At the r2SCAN+rVV10 level, orthorhombic lead lanthanum niobium oxide Pb2LaNbO6 (Pmm2) shows a V/N of 17.0 Å^3/atom.

At the DFT (PBE) level, orthorhombic CuGaAsBr (I212121) (-0.75% uniaxial strain along [100]) shows a V/N of 24.9 Å^3/atom.